DFT results

1. Tl₂TcBr₅Cl (space group No. 107): r²SCAN+rVV10 average technetium spin moment with its induced spin polarisation included 3 μB
2. CsTe₂F₉ (space group No. 2): r²SCAN+rVV10 E_above_hull 0.0 meV per atom, E_coh 3.63 eV per atom, density 4.52 g/cm3, formation energy with SOC -2.470 eV per atom
3. LiSr₂Al(CN₂)₄ (space group No. 15): DFT-r2SCAN E_form -0.81 eV per atom
4. WNi₁₂Sn₃ (space group No. 123): DFT-r2SCAN real part of the dielectric function at 633 nm -8.9, imaginary part of the dielectric function at 633 nm 24
5. VPd₆Ag₃ (space group No. 11): DFT-r2SCAN nearest-neighbour V–Pd distance 2.57 Å, nearest-neighbour Pd–Pd distance 2.68 Å, nearest-neighbour Pd–Ag distance 2.77 Å
6. SrCaPtZn (space group No. 38): DFT-r2SCAN unscreened free-carrier plasma energy ħω_p 3.87 eV, lowest bare plasma energy over all polarisations 3.06 eV, lowest plasmon energy 6.67 eV, −ε1/ε2 at 633 nm 0.21, solar absorptance at zero transmittance 43 %, visible light transmittance of a 10 nm film 39 %
7. RhPdSn₄ (space group No. 123): DFT-r2SCAN unscreened free-carrier plasma energy ħω_p 5.80 eV, lowest bare plasma energy over all polarisations 5.58 eV, lowest plasmon energy 14.53 eV, −ε1/ε2 at 633 nm 0.02, solar absorptance at zero transmittance 39 %, visible light transmittance of a 10 nm film 20 %
8. ScCu₆Al₆ (space group No. 71): DFT-r2SCAN volume per atom 13.8 Å³ per atom